Calculated properties

We ran PBEsol on HSE06 geometries on substitutional Si on the Hf site paired with substitutional Al on the Hf site in ordered Hf0.5Zr0.5O2 in Pc (polar orthorhombic phase, Hf and Zr in alternate (001) planes, charge 0, spin 1/2, about C1 symmetry, nucleus: Zr with 7 O at 2.02 to 2.37 Å, 2.15 Å from the atom with the most spin) (remark: a lower, rearranged state exists) and found that its quadrupole coupling eQVzz/h of ⁹¹Zr is 33.4 MHz and its net spin on the atom (in its Voronoi cell) is -0.007 electrons.
When the H interstitial paired with substitutional Y on the Zr site in baddeleyite (zirconia) (charge -1, spin 1/2, about C1 symmetry, nucleus: Zr with 7 O at 2.08 to 2.26 Å, 3.24 Å from the atom with the most spin) is calculated with PBEsol on HSE06 geometries (remark: not checked against measurements; this charge is never the stable one), the quadrupole coupling eQVzz/h of ⁹¹Zr is -14.2 MHz.